First-principles data

Sr3CoC3N3 in P63/m, hexagonal / DFT-r2SCAN / r2SCAN-BTE κl ∥ a at 300 K 1.81 W m⁻¹ K⁻¹ / phonon thermal conductivity along b at 300 K from r²SCAN Boltzmann transport calculations 1.81 W m⁻¹ K⁻¹ / lattice thermal conductivity κL in the c direction at 300 K from the phonon BTE with the r2SCAN functional 3.26 W m⁻¹ K⁻¹ / mean free path above which phonons carry half of the heat at 300 K (Boltzmann transport, r²SCAN) 25.3 nm / isotopically pure average lattice thermal conductivity at 300 K (r2SCAN, BTE) 2.30 W m⁻¹ K⁻¹ / fractional four-phonon contribution to the inverse lifetime of heat-carrying phonons at 300 K from Boltzmann transport theory at the r2SCAN level 28.0 %
CdZnGe2P4 in I-4 / DFT-HSE06 / calculated energy band gap 1.87 eV
Hf2CP in P63/mmc, hexagonal / DFT-r2SCAN / ρ 10.95 g cm⁻³ / energy relative to competing phases 25 meV per atom / E_coh 7.17 eV atom⁻¹ / DOS at the Fermi level 0.37 per eV per atom
RbV3O8 in P21/m / r2SCAN+rVV10 / bulk modulus K 39 GPa
Bi2Sr3O in Cmcm, orthorhombic / r2SCAN, with independent particles / extinction coefficient κ of the film at a wavelength of 193 nm 1.56 / Re(ñ) of the film at 193 nm 1.13
Sr4ZrO6 in R-3c / DFT-r2SCAN / formation enthalpy -3.19 eV atom⁻¹
Ga5Rh6Ni in Immm, orthorhombic / DFT-r2SCAN / formation enthalpy -0.65 eV atom⁻¹
Au7Pd in Fm-3m, cubic / DFT-r2SCAN / modulus of elasticity in shear 25 GPa / modulus of elasticity in tension 72 GPa
ZrDy2S5 in Pnma, orthorhombic / r2SCAN+rVV10 / r2SCAN-BTE κl ∥ a at 300 K 2.46 W m⁻¹ K⁻¹ / phonon thermal conductivity along b at 300 K from r²SCAN Boltzmann transport calculations 3.52 W m⁻¹ K⁻¹ / lattice thermal conductivity κL in the c direction at 300 K from the phonon BTE with the r2SCAN functional 3.25 W m⁻¹ K⁻¹ / mean free path above which phonons carry half of the heat at 300 K (Boltzmann transport, r²SCAN) 49.1 nm / isotopically pure average lattice thermal conductivity at 300 K (r2SCAN, BTE) 3.10 W m⁻¹ K⁻¹ / fractional four-phonon contribution to the inverse lifetime of heat-carrying phonons at 300 K from Boltzmann transport theory at the r2SCAN level 3.2 %
Sc2Li3 in I4/mmm, tetragonal / DFT-r2SCAN / average volume per atom 21.2 Å³ per atom
Ti3Ni3Li4Sb2O16 in C2, monoclinic / r2SCAN+U / bulk modulus K 119 GPa
Y3TaO7 in C2221 / DFT-HSE06 / calculated smallest direct gap 5.45 eV / ρ 6.37 g cm⁻³ / energy relative to competing phases -11 meV per atom